First-principles data

DFT (PBE) gives Fe$_2$Ti$_2$Ba$_2$As$_4$O (I4/mmm, #139) a density of states within about 0.4 eV of the Fermi energy of 0.651 states/eV per atom.
DFT (PBEsol) gives Rh$_3$Te$_8$ (R-3, #148) (ε = -2.25% along [1-100], all other strain components zero) a density of states within about 0.4 eV of the Fermi energy of 0.336 states/eV per atom and a uniaxial normal stress (compression negative) of -3.255 GPa.
DFT (PBEsol) predicts that Ge$_6$Si$_5$C (P3m1, #156) (biaxially strained by -2.4% in the (11-20) plane, cell otherwise fixed) has a density of states within about 0.4 eV of the Fermi energy of 0.094 states/eV per atom, an energy difference ΔE with respect to the unstrained lattice of 16.58 meV/atom and a mean in-plane stress σ$_∥$ (positive = tensile) of -5.820 GPa.
DFT (PBE) predicts that SnCdO2 (P4mm) has a density of states within about 0.4 eV of the Fermi energy of 0.296 states/eV per atom.